Calculated properties

Calculations on H2O adsorbed on Mo(110) precovered with 8.0 O per nm² (1.12 nm² cell) with rev-vdW-DF2 yield a d_min(O–Mo), adsorbate O to surface Mo of 2.29 Å and a max. O-H bond length (adsorbate) of 0.99 Å.